Simulation summary

[PBE+D3(BJ)] hexagonal WTaS2Te2 in P-6m2: cell volume per atom = 21.1 Å³/atom
[HSE06 hybrid DFT] cubic Na3Sb in Fm-3m: calculated E_g = 1.13 eV; vs experimental value: Na3Sb (α, P63/mmc): band gap 1.1 eV